First-principles data

In7GaAs5Sb3 (No. 160), As_In^{×} (site 5 of 7), 48-atom host supercell
functional: r2SCAN+rVV10
calculated energy gap between occupied and unoccupied states: 0.000 eV

tribarium silicate (Ba3SiO5) (No. 140), Mo_Si, 1 of 4 replaced
functional: PBE0
calculated energy gap between occupied and unoccupied states: 2.467 eV
total spin moment per cell: 2 μ_B

Mo2S3Te (P2/m), neutral S vacancy (site 3 of 3), 24-atom cell
functional: SCAN+rVV10
calculated energy gap between occupied and unoccupied states: 0.000 eV

MgHfPt2Sb2 (Fdd2), neutral Mg-on-Pt antisite, 24-atom cell
functional: HSE06
calculated energy gap between occupied and unoccupied states: 0.000 eV

dibarium silicide (Ba2Si) (No. 157), Bi_Si (3-fold site), 1 of 9 replaced
functional: r²SCAN
calculated energy gap between occupied and unoccupied states: 0.000 eV

InGa4AlSb6 (No. 6)
functional: PBEsol+D3(BJ)
calculated energy gap between occupied and unoccupied states: 0.018 eV

wurtzite indium(III) antimonide (No. 186), Te_In, 12.5% Te-doped
functional: HSE06
calculated energy gap between occupied and unoccupied states: 0.000 eV

titanium trisulfide (TiS3) (No. 11), Ge_S (site 2 of 3), 1 of 24 replaced
functional: rVV10
remark: doubtful
calculated energy gap between occupied and unoccupied states: 0.000 eV

Cs5HF4 (No. 87), H_i^{×}, 30-atom host supercell
functional: DD-RSH-CAM
calculated energy gap between occupied and unoccupied states: 3.271 eV
total spin moment per cell: 1 μ_B
maximum atom-resolved spin moment: 0.035 μ_B

zirconium triselenide (ZrSe3) (No. 11), Sn_Se (site 2 of 3), 1 of 24 replaced
functional: HSE06+D3(BJ)
calculated energy gap between occupied and unoccupied states: 0.000 eV

Ga3AlP3Sb (Pmm2), neutral Ga vacancy (site 1 of 3), 32-atom cell
functional: r2SCAN+D4
calculated energy gap between occupied and unoccupied states: 0.000 eV

GeSiCSn (No. 24), B_C, 1 of 8 replaced
functional: r2SCAN+rVV10
calculated energy gap between occupied and unoccupied states: 0.000 eV

K2LiBO3 (C2), Be substituting for B, 1 in 4
functional: DD-r2SCANH
calculated energy gap between occupied and unoccupied states: 4.928 eV
total spin moment per cell: 1 μ_B
maximum atom-resolved spin moment: 0.601 μ_B

MgSnBi2 (No. 122), Pb_Sn, 25% Pb-doped
functional: r²SCAN
calculated energy gap between occupied and unoccupied states: 0.000 eV

SnGe5Si2 (No. 6), Si_Sn^{×}, 32-atom host supercell
functional: r²SCAN
calculated energy gap between occupied and unoccupied states: 0.071 eV

Rb4CuSi2O7 (No. 2), Rb_i^{×}, 28-atom host supercell
functional: HSE06
calculated energy gap between occupied and unoccupied states: 2.556 eV
total spin moment per cell: 1 μ_B
maximum atom-resolved spin moment: 0.683 μ_B